Simulation summary

Formula & Space group & System & Theory & Remark & Result & experimental value \\
\hline
YNiIn & P-62m & - & MACE-MPA-0 (machine-learned potential) & - & volume 21 Å^3/atom & - \\
Co3Cu2 & Cm & Zn_Cu defect (next to 10 Co and 2 Cu), substituted fraction x = 1/12 & HSE06 & doubtful: the cells may be in different spin or electronic states, so their differences needn't come from the stated change & DOS within ~0.4 eV of E_F 0.259 states/eV per atom; spin polarization around the Fermi energy -19.18 %; cell spin magnetic moment 34.44 μB; maximum spin magnetic moment on a single atom 2.123 μB & - \\
Au5In2Sb2 & P-3m1 & - & PBEsol & - & formation enthalpy -0.1 eV atom⁻¹ & - \\
SrAl & Cmcm & neutral Al_Sr defect, 32-atom simulation cell & OFR2 & - & DOS within ~0.4 eV of E_F 0.639 states/eV per atom & - \\
Ni5Si2(110) surface & Cccm & 10.0 Å slab & HSE06 & - & DOS within ~0.2 eV of E_F 0.426 states/eV per atom & - \\
AcOH(10-10) surface & R-3m & 3.6 Å slab & BEEF-vdW & - & calculated bandgap 2.8 eV & - \\
Fe (elemental iron) & Fm-3m & (111) facet, 5.9 Å slab & PBEsol & doubtful & surface energy 3.1 J/m2 & Fe (α (bcc), Im-3m): mean surface energy = 2.2 J/m² \\
Nb6VPt & I4/mmm & (100) surface, 9.1 Å film & PET-OMAD-S (machine-learned potential) & - & surface energy 2.2 J/m2 & - \\